1. Zr3TeSe2 (space group R32): optPBE-vdW shear modulus (Hill average) 63.11 GPa, Young's modulus (Hill average) 157.7 GPa, highest zone-centre vibration of the computed cell 233.2 cm⁻¹, energy of mixing from ZrTe and ZrSe in the P-6m2 structure 43.44 meV/atom, Poisson's ratio (Hill average) 0.250, longitudinal speed of sound in a polycrystal 5.180 km/s
2. MgB2GeO6 (space group R-3): SevenNet-l3i5 (machine-learned potential) shear modulus (Hill average) 91.06 GPa, Young's modulus (Hill average) 226.6 GPa, elastic constant C11 367.6 GPa, elastic constant C12 104.2 GPa, elastic constant C13 62.64 GPa, elastic constant C33 202.9 GPa
3. In3GaTeS3 (space group Pm): PBEsol shear modulus (Hill average) 21.55 GPa, Young's modulus (Hill average) 53.54 GPa, Poisson's ratio (Hill average) 0.242
4. Fe3AlSi2 (space group P4/mmm): MACE-MPA-0 (machine-learned potential) shear modulus (Hill average) 142.2 GPa, Young's modulus (Hill average) 363.1 GPa, elastic constant C11 446.8 GPa, elastic constant C12 180.2 GPa, elastic constant C13 190.9 GPa, elastic constant C33 417.2 GPa